DFT results

[transition-state theory on HSE06-D3(BJ)//r2SCAN+rVV10] clean GaP(110), reaction PH3(g) → PH2* + H* (dissociative adsorption; PH2 goes to the Ga atom and H to the P atom) at two bonded surface atoms (bare Ga and bare P), 1.25 nm² cell (remark: r2SCAN+rVV10 missed its lab check on barriers): log10 of the rate of crossing the barrier in s⁻¹ (from the gas at 1 Torr, per free site, 400 °C) = 0.1, log10 of the rate of crossing the barrier in s⁻¹ (from the gas at 1 Torr, per free site, 550 °C) = 0.6, log10 of the rate of crossing the barrier in s⁻¹ (from the gas at 1 Torr, per free site, 700 °C) = 1.0, log10 of the rate constant of crossing the barrier in s⁻¹ (from the adsorbed state, 400 °C) = 3.4, log10 of the rate constant of crossing the barrier in s⁻¹ (from the adsorbed state, 550 °C) = 5.1, log10 of the rate constant of crossing the barrier in s⁻¹ (from the adsorbed state, 700 °C) = 6.3
[harmonic transition-state theory on r2SCAN+rVV10//rev-vdW-DF2] reaction Si2H6* + I* → SiH3SiH2* + HI* on Si-terminated ZrSi2(021) (axes c < a < b) (remark: the same calculation in rev-vdW-DF2 missed its lab check on barriers; the path may rise further; only an estimate, as no saddle converged): log10 of the backward rate constant in s⁻¹ (300 °C, per site at unit coverages) = 8.1
[r2SCAN+rVV10] unsupported (100) nanosheet comprising 6 cationic layers of antipolar Pbca-HfO2, indexing cell: 10.0 × 5.2 × 5.0 Å, adsorbates: none (remark: not checked against measurements): mean bond length of O bound to 2 cations (at the surface) = 1.98 Å, mean Bader charge of O bound to 2 cations (at the surface) = -1.23 e, mean bond length of O bound to 4 cations (at the surface) = 2.21 Å, mean Bader charge of O bound to 4 cations (at the surface) = -1.36 e
[rev-vdW-DF2] AlCl3/Rh(111) (remark: this method missed its lab check on binding energies; some starts fell apart, so it may be short-lived): harmonic free energy of adsorption at 10 Pa (200 °C) = -0.89 eV, harmonic free energy of adsorption at 10 Pa (300 °C) = -0.64 eV, harmonic free energy of adsorption at 10 Pa (400 °C) = -0.40 eV
[RPBE ΔSCF on r2SCAN+rVV10 geometries] clean TiN(100) surface, surface Ti atom (bonded to H and 5 N; 0.1 Å above the adsorbate-free surface's top heavy atom) beside reacted HCl (split into Cl (on Ti) and H (on Ti)), 0.86 nm⁻² coverage (remark: its lab check passed, but had no case like this; other products may be lower): core-level Ti 2p3/2 binding-energy shift (relative to the substrate's own line) = 0.20 eV
[r2SCAN-D4//ωB97X-D3(BJ)] gas-phase ion-pair formation e⁻ + TaCl4(OtBu) → TaCl4⁻ + OtBu⁺ (rearranged) + e⁻ (remark: not checked against measurements; a ground state's spin is unsure): thermochemical threshold energy at 0 K = 8.46 eV
[r²SCAN] InGaZnO4 in a low-density amorphous state at 5.24 g/cm³, O atom (bonded to 2 In and 1 Ga; 2.65 Å from the defect) at an O vacancy holding one H (charge -1; as H on metal; the missing O was bonded to 1 In and 2 Zn; nearest metals Zn at 1.9 Å, In at 2.4 Å, Zn at 2.8 Å, Ga at 3.2 Å and Ga at 3.4 Å) (remark: such values missed their lab check; a learned potential made the glass; metals trap two of the electrons, and in HSE06 such forms are almost never as stable as charge +1): quadrupole coupling C_Q of ¹⁷O = 2.99 MHz, field-gradient asymmetry η = 0.65
[LC-ωPBE-D3(BJ)/SMD//B3LYP-D4 with no outer waters] the aqueous equilibrium [TeO(HO2)2(OH)3]⁻ + H2O2 ⇌ [TeO(HO2)3(OH)2]⁻ + H2O, ligand, in any protonation state: peroxide (remark: not checked against measurements, and ωB97M-V/SMD's mean absolute error on binding constants is 8.1 log units): log10 of the equilibrium constant at 25 °C = -4.1
[r2SCAN + T-matrix and Boltzmann transport] zinc-blende Ge0.5Si0.5 [F-43m, #216], Er_Si center, ordered approximant, charge state q = +1, with Er off-centering, 1 x 10^20 defects per cm³, electron–phonon scattering not included (remark: this method missed its lab check on dopants that give free carriers; rough, as its electronic state depends on the k-points; the real, disordered material conducts heat much less well; sensitive to a small gap between the defect's levels): lattice thermal conductivity at 300 K (with only the defect's mass change) = 45.3 W/(m K), lattice thermal conductivity at 300 K (with only the defect's force-constant change) = 32.8 W/(m K)
[RPBE] 211 MAX phase Ta2AlC (remark: not checked against measurements): ballistic conductance per area (across the (0001) plane) = 0.254 ×10¹⁵ S/m², ballistic conductance per area (across the (10-10) plane) = 0.644 ×10¹⁵ S/m², ballistic conductance per area (across the (11-20) plane) = 0.655 ×10¹⁵ S/m², ballistic conductance per area (across the (10-11) plane) = 0.636 ×10¹⁵ S/m², ballistic conductance per area (mean over all planes) = 0.547 ×10¹⁵ S/m²
[RPBE//rev-vdW-DF2] CH3C(CH)NC(CH3)(O)NC(CH2)CH2(ads) → CH3C(CH)NC(CH3)NC(CH2)CH2(ads) + O(ads) on the Cu(111) surface: activation barrier from the adsorbed reactant = 0.34 eV
[r2SCAN+rVV10] a-SiO2 with Si-CH3 species at an areal density of 4.1 nm⁻², etch step (*O)2Si(CH3)2 + HF(g) + HF(g) → (*O)2SiF(CH3) + CH4(g) + HF(g) (HF replacing CH3, with a second HF as the proton's relay), Si center, neighbors before reaction O (1.64 Å), O (1.65 Å), C (1.84 Å) and C (1.85 Å), scission of the 1.85 Å bond, 1.45 nm² cell (remark: may include the release of crowding strain; one patch of a glass that a learned potential made; one site of one small amorphous model): highest occupied level of the slab (after the step, with any gaseous product gone, relative to vacuum) = -7.75 eV, lowest unoccupied level of the slab (after the step, with any gaseous product gone, relative to vacuum) = -1.28 eV, change in the cell's outward dipole (after the step, with any gaseous product gone, from the surface before the step) = -0.15 e Å
[rev-vdW-DF2] CH2OH adsorbed on Si-terminated tetragonal WSi2(112): shortest bond from adsorbate C to surface Si = 1.93 Å, longest C-H bond length within the adsorbate = 1.11 Å, C-O bond length within the adsorbate = 1.42 Å, O-H bond length within the adsorbate = 0.98 Å
[non-spin-polarized r2SCAN+rVV10//rev-vdW-DF2 in VASP] splitting of Al(C2H5)F* into Al(C2H5)* and F* on the RuAl(100) facet (remark: the same calculation in rev-vdW-DF2 missed its lab check; these minima needn't be the lowest): forward barrier from the local minimum just before the transition state = 0.754 eV, reverse barrier from the local minimum just after the transition state = 0.265 eV
[transition-state theory on optB88-vdW//r2SCAN+rVV10] bare Ru(0001), reaction MeSH → CH3S* + H* (by C-H scission; MeSH = methanethiol), 1.01 nm² cell, gas at 10 Pa (remark: r2SCAN+rVV10 missed its lab check on sticking probabilities; with estimated vibrations): log10 of the rate constant of the reaction from the adsorbed state in s⁻¹ (250 °C) = 6.5
[PBE0-D3(BJ)] the gas-phase reaction ZrEt4 + H2S → ZrEt3(SH) + C2H6: magnitude of the transition state's imaginary frequency = 356 cm-1, S-H distance in the transition state (breaking bond) = 1.468 Å, Zr-C distance in the transition state (breaking bond) = 2.359 Å, C-H distance in the transition state (forming bond) = 1.705 Å, Zr-S distance in the transition state (forming bond) = 2.882 Å